{"compound": "NaCuCd4In2S8", "space_group": "Amm2", "method": "HSE06", "remark": "doubtful: it includes the strain energy of another functional's geometry", "energy of mixing from NaCd2InS4 and CuCd2InS4 in the Fmm2 structure [meV/atom]": 12.92}